{"compound": "wurtzite GaAs", "space_group": "P6_3mc, #186", "system": "[1-100] axis strained uniaxially by -0.8%", "method": "SevenNet-0 (machine-learned potential)", "energy relative to the unstrained structure [meV atom⁻¹]": 0.338, "σ (uniaxial, tension positive) [GPa]": -0.554}
{"compound": "SnPbTe2", "space_group": "P4/mmm, #123", "system": "[001] axis strained uniaxially by +2.4%", "method": "vdW-DF-cx", "energy relative to the unstrained structure [meV atom⁻¹]": 6.745, "σ (uniaxial, tension positive) [GPa]": 2.608}